First-principles data

Q: What does CCSD(T)//PBE0-D3(BJ) give for the gas-phase reaction Li(iPr-fmd) → Li + iPr-fmd (iPr-fmd: N,N'-diisopropylformamidinato) (remark: not checked against measurements)?
A: The bond dissociation enthalpy, ΔH_298 is 385.3 kJ/mol.